Calculations on Sn₂NiF₆ (P3̄) with rVV10 yield a magnetization M of 0.22 μ_B/atom. Calculations on Y_Rh in B2 RhAl (1 in 16) with r2SCAN+SOC yield a density of states within about 0.4 eV of the Fermi energy of 0.331 states/eV per atom. With HSE06, we obtain for the (100) face of NiBi (Cmcm) (7.4 Å film) a calculated Eg of 0.00 eV. Experimentally, bulk NiBi (B8_1, P63/mmc) has a band gap of 0 eV (a metal, no gap). Calculations on Ca_Mg in MgRhPdZn (F4̄3m) (1 in 8) with r2SCAN yield a density of states within about 0.4 eV of the Fermi energy of 0.291 states/eV per atom. With PBEsol, we obtain for the (010) surface of SnGe2SeTe2 (Cm) (4.2 Å film) a γ_surf of 0.26 J/m². With HSE06, we obtain for Ga_Cd in Cs₂CdS₂ (Ibam) (1 in 6) a cell length a of 7.471 Å, a unit-cell parameter b of 13.98 Å, a c lattice constant of 6.780 Å, a mean dopant–neighbour distance over the 4 closest atoms of 2.552 Å and a change in cell volume per atom of -0.240 %. Calculations on a (0001) slab of Fe₂Al (about 10 Å thick ({111} on the underlying cubic axes), with Co for the outermost Fe) with HSE06 yield a magnetization M of 1.61 μ_B/atom. With PBEsol, we obtain for Ag_Nb (site 2 of 2) in monoclinic Nb₆C₅ (1 in 18) a substitutional energy of 4.80 eV. Calculations on neutral S_Se (next to 3 Pb and 3 Sn) in Pb₃Sn₂S₃Se₂ (Cm) (30-atom cell) with r2SCAN yield a mean outward relaxation of the nearest neighbours around the defect of -0.056 Å and a maximum host-atom displacement of 0.117 Å. Calculations on the (100) face of GaAl₂N₃ (I4̄m2) (6.3 Å film) with r2SCAN yield a γ_surf of 2.32 J/m². With HSEsol+SOC, we obtain for the (100) surface of CsAsF4 (C2) (7.6 Å film) a calculated Eg of 6.25 eV. With r2SCAN, we obtain for the (001) face of ZnSi₂O₅ (Cmcm) (14.6 Å film) an E_vac − E_CBM of 3.86 eV. With r2SCAN, we obtain for Se_S (3-fold site) in K₂SrZn₂S₄ (C2/m) (1 in 24) a substitutional energy of 0.16 eV. Calculations on the (110) surface of Mg4RhNi (P4/mmm) (4.4 Å film) with TM (remark: doubtful: it includes the strain energy of another functional's geometry) yield a γ_surf of 1.42 J/m². With LDA, we obtain for the (010) face of MgCdHgS₃ (Imm2) (10.3 Å film) a calculated Eg of 1.28 eV. Calculations on Hg substituting for Zn in Pt5PdZn2 (Pbam) (1 in 8) with HSE06 yield a density of states within about 0.4 eV of the Fermi energy of 0.652 states/eV per atom. With GAM, we obtain for the (100) face of BaZn₂Al₅ (Immm) (8.5 Å film) a density of states within about 0.2 eV of the Fermi energy of 0.356 states/eV per atom. With PET-OMat-S (machine-learned potential), we obtain for IrNi₅Zn₆ (Cmmm) a K0 of 159 GPa. With optPBE-vdW, we obtain for the (11-20) surface of In3AlAs4 (P3m1) (10.5 Å film) a calculated smallest valence-to-conduction band gap at the same k-point of 0.925 eV. Calculations on the (110) face of HfTiCu (I4mm) (4.3 Å film) with PBEsol yield a density of states within about 0.2 eV of the Fermi energy of 1.696 states/eV per atom. Calculations on a (100) slab of HfAu₄Ga (about 7 Å thick ({110} on the underlying tetragonal axes), with Pd for the outermost Au) with PBEsol yield an average nearest-neighbour interatomic distance of 2.690 Å, a thickness between the outermost atoms of 4.718 Å and a distance from a substituent to the closest unsubstituted atom of the slab of 2.597 Å. Calculations on CaMg₁₁Pd (C2/m) with LAK (remark: doubtful: it includes the strain energy of another functional's geometry) yield a formation energy per atom of -0.12 eV/atom. Calculations on β-CeZnPO with GAM yield a density of states within about 0.4 eV of the Fermi energy of 1.591 states/eV per atom, a spin polarization ratio near the Fermi energy of 98.42 % and a maximum atom-resolved spin moment of 1.013 Bohr magnetons. Calculations on the (001) face of MgY₆Ru₅ (Immm) (14.4 Å film) with r2SCAN yield an electron work function of 3.51 eV. With PBEsol, we obtain for Bi2Te2S (P-1) a cell length a of 4.319 Å, a unit-cell parameter b of 6.214 Å and a c lattice constant of 12.04 Å. Calculations on Pb₂SnMgTeS₃ (P1̄) with optPBE-vdW (remark: doubtful: it includes the strain energy of another functional's geometry) yield an enthalpy of mixing ΔH_mix from the C2/m end members Pb₂SnMgTe₄ and Pb₂SnMgS₄ of 48.02 meV atom⁻¹. With HISS, we obtain for the (101̄0) face of Ca₆AuSb₂ (P6̄2m) (21.3 Å film) (remark: doubtful: it includes the strain energy of another functional's geometry) a γ_surf of 0.54 J/m². Calculations on Ba₂MnB₂O₆ (C2/m) with PET-OMat-S (machine-learned potential) (remark: not the ground state) yield an average volume per atom of 13.6 Å³/atom. Calculations on F_O in Fe₂O₃ (R3̄c) (16.7% F) with LDA (remark: doubtful: the cells may be in different spin or electronic states, so their differences needn't come from the stated change) yield a total spin magnetic moment of the cell of 16.32 Bohr magnetons. Calculations on Cd_Ag (next to 8 Ag and 4 Au) in Au₂Ag₃ (I4/mmm) (1 in 15) with r2SCAN yield a density of states within about 0.4 eV of the Fermi energy of 0.244 states/eV per atom. Calculations on Pt substituting for Ir in Ca2La2Ir (P2/m) (1 in 6) with LDA yield a density of states within about 0.4 eV of the Fermi energy of 1.027 states/eV per atom. Calculations on Co_B in Tl₃BS₃ (P2₁/m) (1 in 4) with AK13 yield a total spin magnetic moment of the cell of 3.999 Bohr magnetons and a maximum atom-resolved spin moment of 2.480 Bohr magnetons.